Simulation summary

With LAK on r2SCAN geometries, we obtain for a Zn atom (bonded to 5 O at 1.90 to 2.43 Å) in amorphous multicomponent oxide with In, Ga and Zn cations in a mole ratio of 1:4:1 (defect-free, quenched sample 2) (remark: such values missed their lab check; a learned potential made the glass) a quadrupole coupling C_Q of ⁶⁷Zn of -8.1 MHz.
With DFT (r2SCAN), we obtain for tetragonal (P42/nmc) Hf0.5Zr0.5O2 with La on 6.25% of the cation sites and compensating vacancies on 1.56% of the O sites (stress-free, one quasi-random Hf15Zr15La2O63 cell) (remark: not checked against measurements; the tetragonal cell is distorted, and is tetragonal only on average) a shortest edge of the pseudocubic cell of 5.120 Å, a middle edge of the pseudocubic cell of 5.129 Å and a longest edge of the pseudocubic cell of 5.230 Å.
With transition-state theory on rev-vdW-DF2//r2SCAN+rVV10, we obtain for MoO2Cl2 adsorbed on a full inhibitor layer of 1-hexyne (bound by BuCCH → C6H9* + ½ H2; 5.6 per nm²), less one molecule per cell, on bare TiN(100) (1.78 nm² cell, gas at 10 Pa) (remark: not checked against measurements; it binds more strongly between the inhibitors; with estimated vibrations) a log10 of the equilibrium fractional coverage by the intact molecule, ignoring reactions (400 °C) of -9.2.
With CCSD(T)//ωB97X-D3(BJ), we obtain for the gas-phase dissociative electron attachment e⁻ + SnI → Sn⁻ + I (remark: not checked against measurements) a thermochemical threshold energy at 0 K of 1.43 eV.
Calculations on an isolated pair of neutral N and Ag atoms (lowest electronic state found, relative to the separate atoms) with scalar-relativistic LDA (remark: not checked against measurements) yield an interaction energy (1 Å apart) of 41.56 eV, an interaction energy (1.1 Å apart) of 24.53 eV, an interaction energy (1.2 Å apart) of 13.92 eV, an interaction energy (1.3 Å apart) of 7.280 eV, an interaction energy (1.4 Å apart) of 3.158 eV and an interaction energy (1.5 Å apart) of 0.653 eV.
Calculations on an O atom (bonded to 3 Ga; 3.57 Å from the defect) at interstitial H (charge -1; as H on metal; nearest metals Ga at 1.5 Å, Ga at 2.3 Å, Ga at 3.0 Å, Ga at 3.4 Å and Ga at 3.5 Å) in Ga₂O₃ (amorphous) with DFT (r2SCAN) (remark: such values missed their lab check; a learned potential made the glass; usually not the lowest form at this charge; includes a lasting rearrangement of the glass) yield a quadrupole coupling C_Q of ¹⁷O of 5.40 MHz and a field-gradient asymmetry η of 0.75.
With r2SCAN+rVV10, we obtain for an isolated AlN(110) slab of 10 cation planes built from the B1 (Fm-3m) phase (bare) (remark: not checked against measurements) a surface stress along the cell's 2.85 Å edge (positive if tensile) of -8.64 N/m, a surface stress perpendicular to the cell's 2.85 Å edge (positive if tensile) of 10.99 N/m and a magnitude of the shear surface stress along the cell's 2.85 Å edge of 0.01 N/m.
Calculations on the point defect B(Hf) in hafnium silicate (No. 141) with hybrid DFT (HSE06) yield a distance from the B atom to its nearest neighbour, O (charge +3) of 1.37 Å, a displacement of the B atom from the lattice site (charge +3) of 1.44 Å, a distance from the B atom to its nearest neighbour, O (charge +2) of 1.37 Å, a displacement of the B atom from the lattice site (charge +2) of 1.47 Å, a distance from the B atom to its nearest neighbour, O (charge +1) of 1.38 Å and a displacement of the B atom from the lattice site (charge +1) of 1.44 Å.
Calculations on the point defect Niᵢ in baddeleyite-type hafnium oxide with r2SCAN with HSE06 band edges (remark: a lower state may be missing; less sure for a partly filled d or f shell; the host's gap may be too narrow) yield a transition level above valence band (+3/+2) of 0.68 eV, a transition level below conduction band (+3/+2) of 5.00 eV, a transition level above valence band (+2/+1) of 2.71 eV, a transition level below conduction band (+2/+1) of 2.98 eV, a transition level above valence band (+1/0) of 3.97 eV and a transition level below conduction band (+1/0) of 1.71 eV.
With LAK on r2SCAN geometries, we obtain for an In atom (bonded to 6 O; 2.56 Å from the defect) at interstitial H (charge +1; as a hydroxyl; nearest metals In at 2.6 Å, In at 2.7 Å, In at 2.8 Å, Ga at 2.9 Å and In at 3.5 Å) in non-crystalline In-Ga oxide of metal composition In:Ga = 3:1 (remark: such values missed their lab check, which had only other elements; a learned potential made the glass) a quadrupole coupling C_Q of ¹¹⁵In of 168 MHz.
Calculations on the point defect Co(Al) in YAl₃N₄ (No. 8) (an ordered alloy, on the 2a site with 4 N neighbours at a mean 1.96 Å) with r2SCAN with HSE06 band edges (remark: such peaks were too low in GaN; this method missed its lab check on levels) yield an emission peak if radiative (electron capture at charge 0) of 1.35 eV.
With ωB97M-V//ωB97X-D3(BJ), we obtain for rearranged RhI₂⁺ → RhI⁺ + I (gas phase) (remark: not checked against measurements; includes a large, rough spin-orbit shift; a ground state's spin is unsure) a dissociation energy at 0 K of 1.44 eV.
Calculations on the elementary step AlHCl₂* + * → AlHCl* + Cl* on Co(0001) with harmonic transition-state theory on rev-vdW-DF2 (remark: this method missed its lab check on barriers; a bond is so stretched that an adsorbate may be little more than its pieces; the path may not begin at the reactant's pose) yield a log10 of the forward rate constant in s⁻¹ (200 °C) of 12.5, a log10 of the forward rate constant in s⁻¹ (300 °C) of 12.4 and a log10 of the forward rate constant in s⁻¹ (400 °C) of 12.4.
Calculations on an O vacancy near the interface of Si2N2O on Si(001) (2.3 Å into the amorphous Si2N2O from interface 2, at a site bonded to 2 Si, Fermi level at the VBM of Si, against O2 molecules) with hybrid DFT (HSE06) (remark: one site in one model; includes a wider rearrangement of the stack; not checked against measurements) yield a formation energy (charge +2) of 6.24 eV and a formation energy (charge +1) of 6.24 eV.
With HSE06 (partly with r2SCAN force constants) + Boltzmann transport (3- and 4-phonon scattering), we obtain for bixbyite In2O3 (Ia-3) (remark: not checked against measurements) a lattice thermal conductivity at 300 K (isotopically pure) of 12.8 W/(m K).
With optB88-vdW//rev-vdW-DF2, we obtain for the reaction cyclo[C(CHCH2)CHCHCHCH]* → cyclo[C(CHCH)CHCHCHCH]* + H* on Ir(211) (remark: the same calculation in rev-vdW-DF2 missed its lab check) an activation barrier from the adsorbed reactant of 0.80 eV.
Calculations on monoclinic (P21/c) ZrO2 with La on 6.25% of the cation sites and Ta on 6.25% of the cation sites (clamped to the polar phase's (001) plane at 0% biaxial strain, in its own lowest orientation, one quasi-random Zr28La2Ta2O64 cell) with DFT (LDA) (remark: not checked against measurements) yield a mean static permittivity (at fixed strain) of 20.6, a static permittivity normal to the film (at fixed strain, with its long axis along the film's normal and its twofold axis in the film's plane) of 16.8, a mean optical permittivity of 5.36, a lowest principal static permittivity (at fixed strain) of 16.6, a middle principal static permittivity (at fixed strain) of 21.9 and a highest principal static permittivity (at fixed strain) of 23.2.
Calculations on an N dangling bond (backed by two Si) near the interface of nitrided SiO2 on Si0.75Ge0.25(110) strained to Si (0.3 Å into the amorphous SiO2 from interface 2, total charge +1, reaction: N-H + H in a bond of the channel → bare N + H2) with hybrid DFT (HSE06) (remark: one path at one site in one model; the atom ends bonded to another, not bare; not checked against measurements) yield a reaction energy (final less initial state) of 0.59 eV.
With DFT (r2SCAN), we obtain for zinc-blende SiC (3C, F-43m) containing 4.5×10²⁰ Ga atoms/cm³ in place of 0.926% of the Si atoms (periodic array of neutral dopants, at the undoped r2SCAN lattice, no spin-orbit coupling) (remark: not checked against measurements) a shift of the valence band edge on doping (aligned at the host's cores) of 0.070 eV, a spectral weight kept by the valence band edge of 84 %, a share of the valence band edge on Ga of 3.1 %, a shift of the conduction band edge on doping (aligned at the host's cores) of 0.032 eV, a spectral weight kept by the conduction band edge of 99 % and a share of the conduction band edge on Ga of 0.5 %.
Calculations on SnO₂ (tetragonal, P42/mnm) with 4.17% As occupancy of the Sn site (1.1×10²¹ cm⁻³) (periodic array of neutral dopants, at the undoped r2SCAN lattice, no spin-orbit coupling) with TASK on r2SCAN geometries (remark: not checked against measurements) yield a spectral weight kept by the unfolded band (at the Fermi surface) of 59 %, a share of the band on As (at the Fermi surface) of 18 % and a share of the band on the replaced atom before doping (at the Fermi surface) of 2.3 %.
Calculations on the (021) twin interface in monoclinic ZrO₂ with DFT (PBEsol) (remark: not checked against measurements; a lower structure may exist; may depend on the cell's size) yield a work of separation of 2.10 J/m².
With PBEsol on HSE06 geometries, we obtain for the point defect Cu(Hf) in HZO (No. 7) (polar orthorhombic phase, Hf and Zr in alternate (001) planes, charge +2, spin 3/2, about C1 symmetry, nucleus: Hf with 7 O at 2.04 to 2.21 Å, 3.64 Å from the atom with the most spin) (remark: hardly checked against measurements for such a metal; a lower, rearranged state exists; the isotropic part lacks core polarization) an isotropic ¹⁷⁷Hf hyperfine coupling a of -7.38 MHz and an axial ¹⁷⁷Hf hyperfine coupling b (A∥ = a + 2b) of 0.10 MHz.
With PBEsol on HSE06 geometries, we obtain for an O vacancy with added N (charge +2; spin moment 1 μB; 2.6 Å into the amorphous InGaZnO4 from the interface; nearest its centre are N at 0.0 Å, O at 1.3 Å and Ga at 1.9 Å) in a stack of all-amorphous Al₂O₃-on-InGaZnO₄ stack (remark: atoms' shifts narrowly missed their lab check; one small model of the interface; includes a wider rearrangement of the stack; atoms move off their sites) an initial-state O 1s binding-energy shift caused by the defect (one atom 2.9 Å from the defect's centre, the higher in value of 2 sorts there) of 0.45 eV, an initial-state O 1s binding-energy shift caused by the defect (one atom 3.0 Å from the defect's centre) of 0.18 eV, an initial-state O 1s binding-energy shift caused by the defect (one atom 3.2 Å from the defect's centre) of -0.04 eV, an initial-state Zn 2p binding-energy shift caused by the defect (one atom 3.2 Å from the defect's centre) of 0.25 eV, an initial-state O 1s binding-energy shift caused by the defect (one atom 3.3 Å from the defect's centre) of 0.39 eV and an initial-state O 1s binding-energy shift caused by the defect (one atom 3.5 Å from the defect's centre, the lower in value of 2 sorts there) of 0.25 eV.
Calculations on Nb on Si's site in 4H-SiC (P63mc) (4H polytype, quasi-cubic (k) Si site, charge +1, no free-carrier scattering, 1e20 defects/cm³, 300 K, relaxation-time approximation) with r2SCAN + T-matrix and Boltzmann transport (remark: this method missed its lab check on dopants that give free carriers; the defect's scattering is probably a little low) yield a phonon frequency (below which 50% of the heat is carried) of 2.6 THz and a phonon mean free path (below which 50% of the heat is carried) of 1500 nm.
With PBE0-D3(BJ)//ωB97X-D3(BJ), we obtain for the gas-phase dissociation MoBr2(CO) → MoBr2 + CO (remark: not checked against measurements) a bond dissociation energy at 0 K of 1.25 eV.
With r2SCAN+rVV10, we obtain for the reaction O-H* + MoCl5 → O-MoCl4* + HCl at a full inhibitor layer of (tert-butyl)(dimethylamino)dimethylsilane (bound by SiMe2(tBu)(NMe2) + H* → SiC6H15* + C2H7N; 2.1 per nm²) on amorphous SiO2 with 4.1 OH per nm² (1.45 nm² cell) (remark: one patch of a glass that a learned potential made; the slab has a lower form) a Bader charge of the reacting Mo atom at the transition state of 2.24 e and a Bader charge of the reacting Cl atom at the transition state of -0.57 e.
Calculations on CH₃OH* dissociation into CH₃O* and H* on the Si-terminated C49-TiSi₂(021) surface (a < c < b) with rev-vdW-DF2 (remark: not checked against measurements) yield a reaction energy (each species adsorbed separately) of -1.46 eV.
With transition-state theory on RPBE//r2SCAN+rVV10, we obtain for the reaction O-H* + O-Mg(C5H5)* → (O)2Mg* + CpH (later ligand exchange; following O-H* + MgCp2 → O-Mg(C5H5)* + CpH; the grafted Mg is bonded to one O and two OH of the surface) on hydroxyl-covered α-Al₂O₃(0001) surface bearing 15.3 bridging OH groups nm⁻² (1.37 nm² cell) (remark: r2SCAN+rVV10 missed its lab check on barriers; the products lie above the transition state) a log10 of the rate constant of crossing the barrier in s⁻¹ (100 °C) of 1.2, a log10 of the rate constant of crossing the barrier in s⁻¹ (200 °C) of 3.6, a log10 of the rate constant of crossing the barrier in s⁻¹ (300 °C) of 5.1 and a log10 of the rate constant of crossing the barrier in s⁻¹ (400 °C) of 6.2.
Calculations on H adsorbed on free-standing monolayer 1T-HfSe₂ with rev-vdW-DF2 (remark: depends on the cell's size; not checked against measurements) yield a binding energy of the free neutral atom to the sheet (positive if bound) of 1.42 eV.
Calculations on substitutional tantalum on the molybdenum sublattice of an unsupported 2H-MoS₂ monolayer at 4% tensile biaxial strain with hybrid DFT (HSE06) yield a most stable charge with Fermi level in mid gap of -1 e, a highest stable charge of 0.00 e and a lowest stable charge of -1 e.
Calculations on the reaction Sc(CH3NC(CH3)NCH2)(Me-amd)* → Sc(Me-amd)* + CH3NC(CH3)NCH2* on Al/Sc-terminated Al3Sc(111) (Me-amd: N,N'-dimethylacetamidinate) with r2SCAN+rVV10//rev-vdW-DF2 (remark: the same calculation in rev-vdW-DF2 missed its lab check) yield an activation barrier from the adsorbed reactant of 0.91 eV.
With r2SCAN+rVV10, we obtain for the reaction Si-O + HF → Si-F + H-O of one molecule with one Si-O bond in organosilicate glass (SiCOH) with two methyl groups to three Si (modelled as Si27C18O45H54) (at one 1.63 Å bond picked for a low transition state, with the attacked Si bonded to 3 O and 1 C, and the leaving O to 2 Si at an angle of 134° to the bond, at the transition state) (remark: the glass is a bond-switching model; the highest of 2 saddles) a Bader charge of the attacked Si of 3.13 e, a Bader charge of the leaving O of -1.57 e, a Bader charge of the molecule's F of -0.82 e and a Bader charge of the transferred H of 0.68 e.